FeCo5 (space group P-62m), (10-10) surface, 11.1-Å-thick slab; EAM (force field); γ_surf 2.21 J m-2
Rb3BiS4 (space group I-43m); WC; hole eff. mass (directional harmonic avg.) 2.181 m_0
ZnGeSn2O6 (space group R3), Al_Zn, substitution level 1/4; r2SCAN (remark: doubtful: the cells may differ in a second way, such as a distortion that only some of them made, so their differences needn't come from the stated change); ΔV/V (per-atom volumes) 1.307 %
CaNi4O8 (space group R-3m), Au_Ni (site 1 of 2), substitution level 1/8; PBEsol; lattice constant a 5.758 Å; unit-cell parameter c 16.39 Å; doped-site bond distance d_avg, averaged over the 6 nearest neighbours 1.995 Å; ΔV/V (per-atom volumes) 3.156 %
LaAu6 (space group C2/c); PBEsol; cell volume per atom 19.4 A^3/atom
HfZr2NbN4 (space group P4/mmm), (110) surface, 4.5 Å film; HSE06; computed bandgap 0.00 eV
Na4BaAs2 (space group R-3m), (11-20) surface, 12.5 Å film; HSE06; γ_surf 0.46 J m-2
LiLaPtSn (space group F-43m), Ag_Pt, substitution level 1/8; r2SCAN; lattice constant a 6.971 Å; doped-site bond distance d_avg, averaged over the 8 nearest neighbours 3.050 Å; ΔV/V (per-atom volumes) 1.082 %
TaWMo2 (space group Immm); rMS-RPBEl; electronic DOS in a window of about ±0.2 eV centered on the Fermi energy 0.407 states/eV per atom; average electron speed at the Fermi level 7.723 10⁵ m/s
Au3In3Sb (space group R-3), (10-11) surface, 13.2-Å-thick slab; PBEsol; γ_surf 0.60 J m-2
InAlPSb (space group R3m), (11-20) surface, 10.5-Å-thick slab; HSEsol+SOC; conduction band minimum below the vacuum level 4.08 eV
H6Cu3NiO6Cl2 (space group R-3m), neutral Ar_i, supercell of 36 atoms; PBEsol (remark: doubtful: the cells may be in different spin or electronic states, so their differences needn't come from the stated change); total magnetic moment per cell 5.569 Bohr magnetons